Computed values

CsLi3Ta2Nb2S12 in C2/m | SCAN (remark: doubtful: it includes the strain energy of another functional's geometry) | mixing energy relative to CsLi3Ta4S12 and CsLi3Nb4S12 in the Im-3 structure -0.455 meV atom⁻¹
CsLi3Nb3S12Ta in R-3 | HSE06 hybrid DFT (remark: doubtful: the cell and its end members may not have kept one structure) | mixing energy relative to CsLi3Ta4S12 and CsLi3Nb4S12 in the Im-3 structure -0.108 meV atom⁻¹
CsLi3NbS12Ta3 in R-3 | MACE-MPA-0 (machine-learned potential) (remark: doubtful: the cell and its end members may not have kept one structure) | mixing energy relative to CsLi3Ta4S12 and CsLi3Nb4S12 in the Im-3 structure 1.339 meV atom⁻¹